Calculated properties

Within r2SCAN+D3(BJ), PoTe3Se8 (P2/m) is found to have a ΔE_f of -0.03 eV atom⁻¹.